| formula | symmetry | functional | result | measured |
|---|---|---|---|---|
| ordered MnSb₀.₅As₀.₅ | P6̄m2 | r²SCAN | formation energy -0.3 eV atom⁻¹ | - |
| MgAgAs-type ScAuSn | - | r²SCAN | formation energy -0.8 eV atom⁻¹ | - |
| Ta4VAs3P2 | P63/mmc | r²SCAN | formation energy -0.8 eV atom⁻¹ | - |
| CsCdAs | P63/mmc | HSEsol | formation energy -0.5 eV atom⁻¹ | - |
| Ta₂V₃Si | P6₃/mmc | r²SCAN | modulus of rigidity (G) 76 GPa; Young's modulus 203 GPa | - |
| rhombohedral antimony(III) selenide | - | r²SCAN | formation energy -0.3 eV atom⁻¹ | Sb2Se3 (Pnma): formation enthalpy -30.5 kcal/mol (298 K, high-temperature calorimetry) |
| Co₂Cr₃O₁₂ | C222 | r2SCAN+U | D_calc 3.04 g/cm³; ΔE vs. competing phases 167 meV/atom | - |
| Mn₂F₅ | C2/c | r2SCAN+U | energy advantage of parallel spin alignment over the best alternative arrangement -5.2 meV per magnetic atom | - |